r2SCAN gives TiNiPdCu [I4̄m2, tetragonal] a closest Ni–Cu contact distance of 2.63 Å, a closest Ti–Ni contact distance of 2.63 Å and a closest Ti–Pd contact distance of 2.63 Å.
r2SCAN predicts that antiperovskite Fe₃SnC [Pm3̄m, cubic] (remark: metallic, and in good metals electrons carry most of the heat) has a ratio of bulk to shear moduli (K/G) of 1.84, a P-wave velocity VP of 5.57 km s⁻¹, a shear sound velocity of 3.13 km s⁻¹, an average acoustic velocity of 3.48 km s⁻¹, a T_Debye of 451 K and a minimal lattice thermal conductivity (k_min) of 1.2 W/m·K.
r2SCAN+rVV10 predicts that CsDyMnS₃ [Cmcm, orthorhombic] has a closest Mn–S contact distance of 2.35 Å, a closest Dy–S contact distance of 2.75 Å and a closest Cs–S contact distance of 3.51 Å.
r2SCAN predicts that Sb-121 Moessbauer spectrometry of LaTiSbO₆ [P3̄1c, trigonal] has a Sb isomer shift relative to InSb of 8.15 mm/s, a Sb quadrupole coupling constant of -0.73 mm/s, a principal component of the electric field gradient at the antimony site of 1.67 ×10²¹ V/m² and a quadrupole asymmetry parameter for antimony of 0.00.